Computed values

Within LDA, ordered Sr<sub>0.75</sub>Ca<sub>0.25</sub> (space group P6<sub>3</sub>/mmc, No. 194) (remark: doubtful) is found to have a density of states within about 0.4 eV of the Fermi level of 1.139 states/eV per atom.
Within PBE+D3(BJ), a neutral W vacancy in NbWS<sub>4</sub> (space group R3m, No. 160) (24 atoms/cell) is found to have a density of states within about 0.4 eV of the Fermi level of 0.650 states/eV per atom.
A neutral In-on-Pb antisite in Ta6InPb (space group Pm-3) (32-atom cell) was studied in PBEsol (remark: doubtful), where its density of states within about 0.4 eV of the Fermi level equals 1.141 states/eV per atom.
Within r²SCAN, Ni substituting for Pt in RhPt (space group R-3m) (12.5% Ni) is found to have a density of states within about 0.4 eV of the Fermi level of 1.385 states/eV per atom and a spin polarisation near the Fermi level of -3.39 %.